{"compound": "orthorhombic strontium iodide", "space_group": "No. 61", "method": "diffusion Monte Carlo on cohesion (with LDA's fixed nodes, against r2SCAN)", "correction by diffusion Monte Carlo to the cohesive energy [eV per atom]": 0.10}
{"compound": "tetragonal beryllium silicate", "space_group": "No. 122", "method": "diffusion Monte Carlo on cohesion (with LDA's fixed nodes, against r2SCAN)", "correction by diffusion Monte Carlo to the cohesive energy [eV per atom]": -0.11}
{"compound": "rhombohedral B12BeN2", "space_group": "No. 166", "method": "diffusion Monte Carlo on cohesion (with LDA's fixed nodes, against r2SCAN)", "correction by diffusion Monte Carlo to the cohesive energy [eV per atom]": -0.15}
{"compound": "orthorhombic iodine trifluoride", "space_group": "No. 62", "method": "diffusion Monte Carlo on cohesion (with LDA's fixed nodes, against r2SCAN+rVV10)", "correction by diffusion Monte Carlo to the cohesive energy [eV per atom]": -0.28}
{"compound": "tetragonal As2Be4S", "space_group": "No. 137", "method": "diffusion Monte Carlo on cohesion (with LDA's fixed nodes, against r2SCAN+rVV10)", "correction by diffusion Monte Carlo to the cohesive energy [eV per atom]": -0.38}
{"compound": "bixbyite yttria", "method": "diffusion Monte Carlo on cohesion (with LDA's fixed nodes, against r2SCAN)", "correction by diffusion Monte Carlo to the cohesive energy [eV per atom]": 0.08}
{"compound": "monoclinic As2BeO6", "space_group": "No. 5", "method": "diffusion Monte Carlo on cohesion (with LDA's fixed nodes, against r2SCAN+rVV10)", "correction by diffusion Monte Carlo to the cohesive energy [eV per atom]": -0.10}
{"compound": "alpha-zirconium nitride iodide", "method": "diffusion Monte Carlo on cohesion (with LDA's fixed nodes, against r2SCAN+rVV10)", "correction by diffusion Monte Carlo to the cohesive energy [eV per atom]": 0.02}